## TiGa3O6 (R3), on the lattice of TiIn3O6
GGA-PBE results
mean distance to the nearest neighbour: 1.945 Å
mean distance from the Ga site to its 6 nearest neighbours: 2.185 Å